Calculated properties

* Li3TlTeSe2 (P4/mmm): PET-MAD-S 1.6 (machine-learned potential) (remark: doubtful: the cell and its end members may not have kept one structure) energy of mixing from Li3TlTe3 and Li3TlSe3 in the Pm-3m structure 22.21 meV/atom